DFT results

Formula	Space group	System	Theory	Result
orthorhombic Cd4SeSTe2	Aem2	-	HSE06	computed Eg 1.45 eV
tetragonal Zr4MoN4	I4/m	-	PET-OMAD-S (machine-learned potential)	lowest zone-center optical phonon frequency (negative if imaginary) 124.4 cm^-1
triclinic In2GaBNP3	P1	+2% biaxial strain parallel to (010)	SevenNet-0+D3(BJ) (machine-learned potential)	ΔE vs. the undeformed cell 4.899 meV per atom; ⟨σ∥⟩ (tension positive) 2.267 GPa
hexagonal ScIn3C3	P63/mmc	-	r²SCAN	elastic constant C33 181.1 GPa; elastic constant C44 73.88 GPa; ν (Hill average) 0.251; polycrystalline P-wave velocity 5.859 km/s; polycrystalline shear wave velocity 3.378 km/s; θD from the mean sound velocity 448.2 K
cubic NbV4Co	F-43m	-	PBEsol	theoretical density 7.222 g/cm^3; mean nearest-neighbor separation 2.567 Å; lattice parameter a 6.890 Å; average nearest-neighbor distance at the 6-coordinate V site 2.436 Å
orthorhombic TiFe2Si3	Cmmm	-	PBEsol	density of states N(E) averaged over approximately EF ± 0.2 eV 0.659 states/eV per atom; modulus of rigidity (Hill average) 85.16 GPa; Hill-averaged Young's modulus 219.2 GPa; ν (Hill average) 0.287; polycrystalline P-wave velocity 7.611 km/s; polycrystalline shear wave velocity 4.162 km/s
monoclinic Y6ScInN8	P2/m	-	r²SCAN-L	median of the energy distribution of optical transitions 4.689 eV
tetragonal NaGaGeSe4	I-4	-	GAM	V/N 29.7 Å3/atom